r2SCAN run on K₂SeO₃ (P-3) (remark: without LO-TO splitting) finished: highest optical phonon frequency at Γ = 819 cm⁻¹
r2SCAN run on NaBeP (P4/nmm) (remark: without LO-TO splitting) finished: highest optical phonon frequency at Γ = 600 cm⁻¹
r²SCAN+rVV10 run on Na2ZrO3 (C2/m) (remark: without LO-TO splitting) finished: highest optical phonon frequency at Γ = 626 cm⁻¹
r2SCAN run on Ba₇B₁₆O₃₁ (C2) (remark: without LO-TO splitting) finished: highest optical phonon frequency at Γ = 1565 cm⁻¹
r2SCAN run on Ra₂PbF₆ (Fmm2) (remark: without LO-TO splitting) finished: highest optical phonon frequency at Γ = 326 cm⁻¹
r2SCAN run on Li₂PbF₄ (I422) (remark: without LO-TO splitting) finished: highest optical phonon frequency at Γ = 636 cm⁻¹
r²SCAN+rVV10 run on ThOS (P4/nmm) (remark: without LO-TO splitting) finished: highest optical phonon frequency at Γ = 489 cm⁻¹
r2SCAN run on sodium tetrachloropalladate(II) (Na₂PdCl₄) (P4/mmm) (remark: without LO-TO splitting) finished: highest optical phonon frequency at Γ = 336 cm⁻¹